First-principles data

K2ScPuTe4 [P2/m] by r2SCAN+rVV10 => m$_e$*[010] 4.3 m_e, electron effective mass along a 9.9 m_e